{"compound": "palladium sulfide (Pd6S)", "space_group": "P21/c", "system": "(001) surface", "method": "r²SCAN", "specific surface energy [J m-2]": 1.30}
{"compound": "intermetallic Sr3Mg2In9(010) surface", "space_group": "Immm", "method": "r²SCAN", "specific surface energy [J m-2]": 0.66}
{"compound": "CoNi7Si8", "space_group": "P-1", "system": "(11-2) surface, no spin", "method": "r²SCAN", "specific surface energy [J m-2]": 2.08}
{"compound": "barium aluminum germanide (BaAl2Ge2)", "space_group": "Pnma", "system": "(201) surface", "method": "r²SCAN", "specific surface energy [J m-2]": 0.78}
{"compound": "double perovskite La2MgSnO6(11-3) surface", "method": "r²SCAN", "specific surface energy [J m-2]": 1.29}
{"compound": "Cs3P2I9(20-21) surface", "space_group": "P-3m1", "method": "r2SCAN+rVV10", "specific surface energy [J m-2]": 0.21}
{"compound": "barium magnesium oxide (Ba2MgO3)", "space_group": "C2/c", "system": "(010) surface", "method": "r²SCAN", "specific surface energy [J m-2]": 0.61}
{"compound": "GeC6P2H18Cl4(101) surface", "space_group": "P21/c", "method": "r2SCAN+rVV10", "specific surface energy [J m-2]": 0.15}
{"compound": "LiNbO3-type MgSnO3(01-15) surface", "method": "r²SCAN", "remark": "may be polar", "specific surface energy [J m-2]": 1.92}
{"compound": "tau-Zr2Co21B6(110) surface", "method": "r²SCAN", "specific surface energy [J m-2]": 2.66}
{"compound": "lithium strontium tin oxide (Li2SrSnO4)", "space_group": "I-42m", "system": "(100) surface", "method": "r²SCAN", "specific surface energy [J m-2]": 1.01}
{"compound": "Al2Si2O7", "space_group": "C2/c", "system": "(11-1) surface", "method": "r²SCAN", "specific surface energy [J m-2]": 1.12}
{"compound": "barium copper selenide (BaCu2Se2)", "space_group": "Pnma", "system": "(210) surface", "method": "r²SCAN", "specific surface energy [J m-2]": 0.48}
{"compound": "lanthanum zinc oxide (La2ZnO4)", "space_group": "Pnma", "system": "(210) surface", "method": "r²SCAN", "specific surface energy [J m-2]": 0.67}
{"compound": "Sc2Pt9Sb", "space_group": "P4/mmm", "system": "(113) surface", "method": "r2SCAN+rVV10", "specific surface energy [J m-2]": 2.01}
{"compound": "ordered Ta0.75Nb0.25C(10-10) surface", "space_group": "P-6m2", "method": "r²SCAN", "specific surface energy [J m-2]": 2.54}
{"compound": "β-Ga2Se3(021) surface", "method": "r2SCAN+rVV10", "specific surface energy [J m-2]": 0.61}
{"compound": "intermetallic Pt2Cd(111) surface", "space_group": "Fd-3m", "method": "r2SCAN+rVV10", "specific surface energy [J m-2]": 1.50}
{"compound": "Ag16Cu8IrP7Se32(01-1) surface", "space_group": "P1", "method": "r²SCAN", "specific surface energy [J m-2]": 0.26}
{"compound": "intermetallic Fe4Co(501) surface", "space_group": "I4/m", "method": "r²SCAN", "specific surface energy [J m-2]": 2.78}
{"compound": "In2SbTe3(103) surface", "space_group": "Immm", "method": "RPBE", "specific surface energy [J m-2]": 0.07}
{"compound": "rhombohedral perovskite KNbO3(12-32) surface", "method": "r²SCAN", "specific surface energy [J m-2]": 0.99}
{"compound": "dimorphite (As4S3)", "space_group": "Pnma", "system": "(010) surface", "method": "r2SCAN+rVV10", "specific surface energy [J m-2]": 0.15}
{"compound": "bcc V(411) surface", "method": "PBEsol", "specific surface energy [J m-2]": 2.93, "measured": "V (bcc, Im-3m): mean surface energy 2.5 J/m²"}